First-principles data

trigonal GaGeTe₃ (space group P3̄1m)
functional: HSE06+D3(BJ)
formation energy: -0.2 eV/atom

monoclinic Fe₂Ni₅ (space group C2/c)
functional: PBEsol
formation energy: 0.0 eV/atom